[WO2(C2H4O2)(OH)(H2O)]⁻(aq), distorted octahedral, singlet, ligand bound by 2 alcohol O; ligand, in any protonation state: ethylene glycol
functional: ωB97M-V/SMD//B3LYP-D4 with no outer waters
lowest Wiberg bond order from W to the ligand's alcohol O: 0.55
highest Wiberg bond order from W to the ligand's alcohol O: 0.71
lowest W–oxo Wiberg bond index: 1.52
highest W–oxo Wiberg bond order: 1.56
W–OH Wiberg bond index: 0.71
Wiberg index of the tungsten–water bond: 0.12